Calculated properties

With PET-OMat-S (machine-learned potential), we obtain for intermetallic TiCuAl2 [P4/mmm, #123] a second-order elastic constant C44 of 89.55 GPa, a Poisson's ratio (Voigt–Reuss–Hill average) of 0.243, a polycrystalline P-wave velocity of 6.676 km/s, a v_t (polycrystal) of 3.888 km/s and a Θ_D (elastic) of 524.1 K.
Calculations on the titanium copper boride Ti3CuB4 [Pmmm, #47] with DFT-r2SCAN yield an electrical resistivity at 300 K of 25 micro-ohm cm.